WY3C3 (#63) by r2SCAN -> Drude plasma energy ħΩ_p 2.14 eV, √⟨v_F²⟩ 3.12 ×10⁵ m/s, ρ0λ product 36.0 ×10⁻¹⁶ Ω m², lowest plasma frequency ωp 1.25 eV, max. plasma freq. 3.16 eV, ρ0λ along the best axis 18.2 ×10⁻¹⁶ Ω m²